DFT results

Within HSE06-D3(BJ)//r2SCAN+rVV10, the etch step COF2(g) → COF (on 1 Ga and 1 O) + F (on 2 Zn) (COF2 breaking its C-F bond) on unpassivated surface of amorphous InGaZnO₄ (A_cell = 1.16 nm²) (remark: not checked against measurements; one patch of a glass that a learned potential made; the path starts from an adduct) is found to have an adsorption energy before reaction (negative if bound) of -1.27 eV.
The reaction SiHCl3(g) → SiCl3* + H* (dissociative adsorption) at two neighbouring top atoms (bare Si and bare Si) on otherwise H-covered 4H-SiC(0001) (in-plane supercell area 0.98 nm²) was studied in RPBE//r2SCAN+rVV10 (remark: not checked against measurements; its electronic state is in doubt), where its adsorption energy before reaction (negative if bound) equals 0.19 eV and its reaction energy (from the separated reactants to the product) equals -1.70 eV.
Within rev-vdW-DF2//r2SCAN+rVV10, the reaction N-H* + SiMe3(NMe2) → N-SiMe3* + HNMe2 (first ligand exchange) on amorphous Si3N4 with 4.3 NH2 and 4.3 NH per nm² (in-plane supercell area 1.16 nm²) (remark: not checked against measurements; one patch of a glass that a learned potential made) is found to have an adsorption energy before reaction (negative if bound) of -0.60 eV and a reaction energy (from the separated reactants to the separated products, at the best site found) of -0.53 eV.
The reaction AsH3(g) → AsH2* + H* (dissociative adsorption; AsH2 goes to the Si atom and H to the Ge atom) at neighbouring atoms of two dimers in one row (bare Si and bare Ge) on clean silicon (001) surface with a 2×1 reconstruction (in-plane supercell area 2.36 nm²) was studied in rev-vdW-DF2//r2SCAN+rVV10 (remark: not checked against measurements), where its adsorption energy before reaction (negative if bound) equals -0.82 eV.